Simulation summary

| compound | symmetry | system | method | remark | result |
|---|---|---|---|---|---|
| Ba$_2$GeN | Pnma, orthorhombic | - | DFT (r2SCAN) | the magnetic order is undecided | highest magnetic moment on any atom 0.06 μB; net magnetization 0.03 T; absolute value of the spin polarization at E$_F$ 20 % |
| MgCo16Ge7O32 | Cm | - | hybrid DFT (HSE06) | - | density 5.70 g/cm³; decomposition energy (negative if stable) 36 meV per atom |
| Fe$_3$Ni$_4$Ga | I4/mmm, tetragonal | - | r2SCAN, from the Fermi surface | - | directionally averaged Drude plasma energy 5.99 eV |
| In$_4$SeS$_5$ (111) surface | Pmmn, orthorhombic | - | HSE06, as a correction to r2SCAN+rVV10 | about 0.6 eV more on a face of like energy; a learned potential puts a cut that couldn't be used 0.05 J/m² lower; the crystal distorts in a learned potential | HSE06-calculated ionization energy (IE) 6.62 eV; depth of the HSE06 conduction band minimum below the vacuum level 5.36 eV |
| Sr$_2$Zn$_2$I | R$\bar{3}$m, rhombohedral | - | r2SCAN+rVV10 | another defect is cheaper | minimum swap energy ΔE$_{swap}$ over pairs of unlike atoms 3.61 eV |
| CsAuSnS$_3$ | C2/m, monoclinic | - | r2SCAN+rVV10 | - | volume 30.2 Å^3/atom |
| GdSn3 | Pm-3m | - | DFT (r2SCAN) | - | net magnetic moment μ 0.00 μB per atom |
| Cu$_2$HgSiTe$_2$Se$_2$ | C2, monoclinic | $\mathrm{C_{i}}$ center | the study of a defect (r2SCAN+rVV10, against HSE06's band edges) | - | defect formation energy (DFE) with E$_F$ at the center of the band gap, under defect-favoring growth conditions 3.87 eV; interstitial formation energy at mid-gap (elemental reference) 3.55 eV |
| CuNiSe$_2$ (10$\bar{1}$) surface | P$\bar{1}$, triclinic | slab: large | RPBE | - | ΔE_OH* (RPBE) 1.11 eV; ΔE_OOH* (RPBE) 4.23 eV; ΔE_OH* − ΔE_OOH* calculated with RPBE -3.12 eV |
| CsGaTe$_2$ | I$\bar{4}$2d, tetragonal | spin-unpolarized | DFT (r2SCAN) | - | G-modulus 9.8 GPa; elastic modulus 25.2 GPa |
| cobalt monophosphide | Pnma, orthorhombic | - | r2SCAN+rVV10 | - | highest magnetic moment on any atom 0.31 μB; net magnetization 0.15 T; absolute value of the spin polarization at E$_F$ 53 %; energetic preference for ferromagnetism over the lowest-lying alternative ordering 5.9 meV per magnetic atom |
| C15 CaIr2 | Fd-3m | (311) surface | DFT (r2SCAN) | - | E$_{surf}$ 1.80 J/m² |
| KAg$_9$Zn$_2$ (210) surface | I4$_1$/amd, tetragonal | - | RPBE | relaxed again to a volume 10% larger than its try's | DFT-RPBE adsorption energy E$_{ads}$ of H 0.153 eV; ΔE_CO* (RPBE) -0.06 eV; RPBE adsorption energy of H relative to that of CO 0.21 eV |
| beta-NaFeO2-type cadmium germanium nitride (100) surface | - | - | HSE06, as a correction to r2SCAN+rVV10 | - | HSE06-calculated ionization energy (IE) 6.40 eV; depth of the HSE06 conduction band minimum below the vacuum level 4.09 eV |
| CdNi4O8 | R-3m | (01-15) surface | DFT (r2SCAN) | - | E$_{surf}$ 0.99 J/m² |
| Sc$_5$Hf$_5$Ge$_6$ | Amm2, orthorhombic | - | DFT (r2SCAN) | - | elongation of the equilibrium crystal shape 1.02; Wulff shape flatness 1.219; Wulff-averaged surface energy 1.65 J/m²; formation energy ΔE$_f$ for a 5 nm crystallite -0.557 eV atom⁻¹; Wulff shape sphericity Ψ 0.95 |